Task: estimate the DFT (r2SCAN) result for an O atom (neighbours Zn at 1.99 Å (which has 4 O), Zn at 2.02 Å (4 O), Zn at 2.05 Å (4 O), Zn at 2.20 Å (4 O)) in amorphous oxide of In and Zn in the atomic ratio 1:5 (defect-free, quenched sample 5) (remark: not checked against measurements; a learned potential made the glass).
Answer: O 1s XPS binding energy shift (initial-state approximation) referenced to the mean of all O sites in the defect-free film -0.04 eV

Task: estimate the DFT (r2SCAN) result for an O atom (of a hydroxyl; neighbours In at 2.23 Å (which has 6 O), In at 2.24 Å (6 O), Zn at 2.34 Å (6 O); H at 0.974 Å; 0.97 Å from the defect) at interstitial H (charge +1; as a hydroxyl; nearest metals In at 2.4 Å, Zn at 2.5 Å, Zn at 2.6 Å, In at 2.6 Å and In at 2.6 Å) in amorphous In-Ga-Zn-O (In:Ga:Zn = 3:1:1) (remark: not checked against measurements; a learned potential made the glass; without the cell's charged background, about 0.2 eV higher per unit of positive charge; with the core hole its sign may differ).
Answer: O 1s XPS binding energy shift (initial-state approximation) referenced to the mean of all O sites in the defect-free film 0.46 eV and O 1s BE shift (initial state only, same atom, defective minus pristine) 1.34 eV

Q: What does DFT (r2SCAN) give for an O atom (bonded to 1 In, 1 Ga and 1 Zn; 3.67 Å from the defect) at an O vacancy with one H 2.3 Å away (charge -1; as H on metal; the missing O was bonded to 2 In and 1 Ga; the metals nearest to the vacant site are Ga at 1.4 Å, In at 1.8 Å, In at 2.2 Å, Ga at 3.3 Å and Zn at 3.5 Å) in amorphous InGaZnO4 (cooled at 3 K/ps) (remark: not checked against measurements; a learned potential made the glass; metals trap two of the electrons, and in HSE06 such forms are almost never as stable as charge +1; without the cell's charged background, about 0.2 eV higher per unit of positive charge; with the core hole its sign may differ)?
A: The O 1s XPS binding energy shift (initial-state approximation) referenced to the mean of all O sites in the defect-free film is -0.22 eV and the O 1s BE shift (initial state only, same atom, defective minus pristine) is 0.02 eV.

Task: estimate the DFT (r2SCAN) result for an O atom (bonded to 2 Ga and 1 Zn; 1.86 Å from the defect) at interstitial H (charge +1; as a hydroxyl; nearest metals Zn at 2.4 Å, In at 2.5 Å, Zn at 2.5 Å, Ga at 2.6 Å and Zn at 2.7 Å) in amorphous In-Ga-Zn-O (In:Ga:Zn = 3:2:1) (remark: not checked against measurements; a learned potential made the glass; without the cell's charged background, about 0.2 eV higher per unit of positive charge; with the core hole its sign may differ).
Answer: O 1s XPS binding energy shift (initial-state approximation) referenced to the mean of all O sites in the defect-free film 0.49 eV and O 1s BE shift (initial state only, same atom, defective minus pristine) 0.36 eV

Q: What does DFT (r2SCAN) give for an O atom (bonded to 1 In and 2 Ga; 2.82 Å from the defect) at interstitial H (charge -1; as a hydroxyl; nearest metals Ga at 2.4 Å, Zn at 2.6 Å, In at 2.8 Å, Ga at 3.0 Å and Ga at 3.1 Å) in amorphous In-Ga-Zn oxide (In:Ga:Zn = 2:3:1) (remark: not checked against measurements; a learned potential made the glass; metals trap two of the electrons, and in HSE06 such forms are almost never as stable as charge +1; includes a lasting rearrangement of the glass; without the cell's charged background, about 0.2 eV higher per unit of positive charge; with the core hole its sign may differ)?
A: The O 1s XPS binding energy shift (initial-state approximation) referenced to the mean of all O sites in the defect-free film is -0.33 eV and the O 1s BE shift (initial state only, same atom, defective minus pristine) is 0.07 eV.

Q: What does DFT (r2SCAN) give for an O atom (bonded to 1 In and 3 Zn; 2.54 Å from the defect) at interstitial H (charge -1; as a hydroxyl; nearest metals Zn at 2.3 Å, Zn at 2.4 Å, Zn at 2.5 Å, In at 2.5 Å and Zn at 2.8 Å) in amorphous In-Ga-Zn-O (In:Ga:Zn = 5:1:6) (remark: not checked against measurements; a learned potential made the glass; it may ionize in a larger cell; metals trap two of the electrons, and in HSE06 such forms are almost never as stable as charge +1; without the cell's charged background, about 0.2 eV higher per unit of positive charge; with the core hole its sign may differ)?
A: The O 1s XPS binding energy shift (initial-state approximation) referenced to the mean of all O sites in the defect-free film is -0.05 eV and the O 1s BE shift (initial state only, same atom, defective minus pristine) is 0.04 eV.

Q: What does DFT (r2SCAN) give for an O atom (bonded to 2 Ga and 1 Zn; 2.41 Å from the defect) at interstitial H (charge -1; as H on metal; nearest metals Zn at 1.7 Å, Ga at 1.8 Å, Zn at 2.6 Å, Ga at 2.7 Å and Zn at 2.7 Å) in amorphous Ga-Zn oxide (Ga:Zn = 1:1) (remark: not checked against measurements; a learned potential made the glass; usually not the lowest form at this charge; without the cell's charged background, about 0.2 eV higher per unit of positive charge; with the core hole its sign may differ)?
A: The O 1s XPS binding energy shift (initial-state approximation) referenced to the mean of all O sites in the defect-free film is -0.04 eV and the O 1s BE shift (initial state only, same atom, defective minus pristine) is -0.58 eV.

Q: What does DFT (r2SCAN) give for an O atom (bonded to 3 In; 2.66 Å from the defect) at an O vacancy with one H 3.0 Å away (charge -1; as H on metal; the missing O was bonded to 1 Ga and 2 Zn; the metals nearest to the vacant site are Ga at 1.6 Å, Zn at 1.7 Å, Zn at 2.0 Å, Zn at 3.0 Å and Zn at 3.2 Å) in amorphous In-Ga-Zn-O (In:Ga:Zn = 5:1:3) (remark: not checked against measurements; a learned potential made the glass; it may ionize in a larger cell; metals trap two of the electrons, and in HSE06 such forms are almost never as stable as charge +1; without the cell's charged background, about 0.2 eV higher per unit of positive charge; with the core hole its sign may differ)?
A: The O 1s XPS binding energy shift (initial-state approximation) referenced to the mean of all O sites in the defect-free film is -0.52 eV and the O 1s BE shift (initial state only, same atom, defective minus pristine) is -0.26 eV.

Task: estimate the DFT (r2SCAN) result for an O atom (bonded to 2 Ga and 1 Zn; 2.83 Å from the defect) at an O vacancy with one H 3.9 Å away (charge -1; as H on metal; the missing O was bonded to 1 In and 2 Ga; the metals nearest to the vacant site are In at 1.4 Å, Ga at 1.7 Å, Zn at 2.2 Å, Ga at 2.8 Å and Zn at 3.6 Å) in amorphous In-Ga-Zn oxide (In:Ga:Zn = 1:2:1) (remark: not checked against measurements; a learned potential made the glass; metals trap two of the electrons, and in HSE06 such forms are almost never as stable as charge +1; without the cell's charged background, about 0.2 eV higher per unit of positive charge; with the core hole its sign may differ).
Answer: O 1s XPS binding energy shift (initial-state approximation) referenced to the mean of all O sites in the defect-free film -0.08 eV and O 1s BE shift (initial state only, same atom, defective minus pristine) -0.30 eV

Q: What does DFT (r2SCAN) give for an O atom (bonded to 3 In; 3.49 Å from the defect) at two interstitial H from a split H2 (charge 0; as one H on metal and a hydroxyl; the metals nearest to either H are In at 1.9 Å, In at 2.1 Å, In at 2.6 Å, In at 2.6 Å and In at 3.1 Å) in amorphous In₂O₃ (remark: not checked against measurements; a learned potential made the glass; includes a lasting rearrangement of the glass; with the core hole its sign may differ)?
A: The O 1s XPS binding energy shift (initial-state approximation) referenced to the mean of all O sites in the defect-free film is -0.06 eV and the O 1s BE shift (initial state only, same atom, defective minus pristine) is 0.04 eV.

Q: What does DFT (r2SCAN) give for an O atom (bonded to 4 In; 2.97 Å from the defect) at interstitial H (charge -1; as a hydroxyl; nearest metals In at 2.6 Å, In at 2.7 Å, In at 2.7 Å, In at 3.0 Å and In at 3.1 Å) in amorphous In-Ga-Zn-O (In:Ga:Zn = 4:1:1) (remark: not checked against measurements; a learned potential made the glass; it may ionize in a larger cell; metals trap two of the electrons, and in HSE06 such forms are almost never as stable as charge +1; without the cell's charged background, about 0.2 eV higher per unit of positive charge; with the core hole its sign may differ)?
A: The O 1s XPS binding energy shift (initial-state approximation) referenced to the mean of all O sites in the defect-free film is -0.39 eV and the O 1s BE shift (initial state only, same atom, defective minus pristine) is -0.08 eV.

Task: estimate the DFT (r2SCAN) result for an O atom (bonded to 2 Ga and 1 Zn; 3.67 Å from the defect) at interstitial H (charge +1; as a hydroxyl; nearest metals Zn at 2.4 Å, Ga at 2.5 Å, Ga at 2.8 Å, Ga at 2.8 Å and Ga at 2.9 Å) in amorphous oxide of Ga and Zn in the atomic ratio 2:1 (remark: not checked against measurements; a learned potential made the glass; includes a lasting rearrangement of the glass; without the cell's charged background, about 0.2 eV higher per unit of positive charge; with the core hole its sign may differ).
Answer: O 1s XPS binding energy shift (initial-state approximation) referenced to the mean of all O sites in the defect-free film -0.56 eV and O 1s BE shift (initial state only, same atom, defective minus pristine) -0.27 eV

Task: estimate the DFT (r2SCAN) result for an O atom (bonded to 2 In and 2 Zn; 3.89 Å from the defect) at an O vacancy holding two H (charge +2; as one H on metal and a hydroxyl; the missing O was bonded to 4 Zn; nearest metals Zn at 1.9 Å, Zn at 1.9 Å, Zn at 2.1 Å, Zn at 3.2 Å and Zn at 3.4 Å) in amorphous oxide of In and Zn in the atomic ratio 1:3 (remark: not checked against measurements; a learned potential made the glass; without the cell's charged background, about 0.2 eV higher per unit of positive charge; with the core hole its sign may differ).
Answer: O 1s XPS binding energy shift (initial-state approximation) referenced to the mean of all O sites in the defect-free film 0.14 eV and O 1s BE shift (initial state only, same atom, defective minus pristine) 0.13 eV

Q: What does DFT (r2SCAN) give for an O atom (bonded to 1 Ga and 3 Zn; to 1 Ga and 2 Zn without the defect; 3.80 Å from the defect) at interstitial H (charge +1; as a hydroxyl; nearest metals Zn at 2.4 Å, Zn at 2.5 Å, Zn at 2.5 Å, Zn at 2.6 Å and Zn at 2.6 Å) in amorphous Ga-Zn oxide (Ga:Zn = 1:5) (remark: not checked against measurements; a learned potential made the glass; without the cell's charged background, about 0.2 eV higher per unit of positive charge; with the core hole its sign may differ)?
A: The O 1s XPS binding energy shift (initial-state approximation) referenced to the mean of all O sites in the defect-free film is 0.24 eV and the O 1s BE shift (initial state only, same atom, defective minus pristine) is 0.63 eV.

Task: estimate the DFT (r2SCAN) result for an O atom (of a hydroxyl; neighbours Ga at 1.87 Å (which has 4 O), Ga at 1.94 Å (5 O); H at 0.990 Å; 0.99 Å from the defect) at interstitial H (charge +1; as a hydroxyl; nearest metals Zn at 2.3 Å, Ga at 2.4 Å, Zn at 2.5 Å, Ga at 2.6 Å and Zn at 3.1 Å) in amorphous In-Ga-Zn-O (In:Ga:Zn = 1:1:4) (remark: not checked against measurements; a learned potential made the glass; includes a lasting rearrangement of the glass; without the cell's charged background, about 0.2 eV higher per unit of positive charge; with the core hole its sign may differ).
Answer: O 1s XPS binding energy shift (initial-state approximation) referenced to the mean of all O sites in the defect-free film 0.90 eV and O 1s BE shift (initial state only, same atom, defective minus pristine) 0.96 eV

Q: What does DFT (r2SCAN) give for an O atom (bonded to 1 In and 2 Ga; 2.45 Å from the defect) at an O vacancy (charge +2; the missing O was bonded to 1 In and 2 Ga; nearest metals Ga at 2.1 Å, Ga at 2.3 Å, In at 2.4 Å, Ga at 3.1 Å and Ga at 3.2 Å) in amorphous oxide of In and Ga in the atomic ratio 1:5 (remark: not checked against measurements; a learned potential made the glass; includes a lasting rearrangement of the glass; without the cell's charged background, about 0.2 eV higher per unit of positive charge; with the core hole its sign may differ)?
A: The O 1s XPS binding energy shift (initial-state approximation) referenced to the mean of all O sites in the defect-free film is 0.04 eV and the O 1s BE shift (initial state only, same atom, defective minus pristine) is 0.22 eV.